Compound & Space group & Theory & Result \\
\hline
MoVSeTe3 & P3m1 & rev-vdW-DF2 & calculated band gap 0.0 eV \\
Au2ZnHfS4 & I-42m & PET-MAD-S 1.6 (machine-learned potential) & formation energy -0.7 eV/atom \\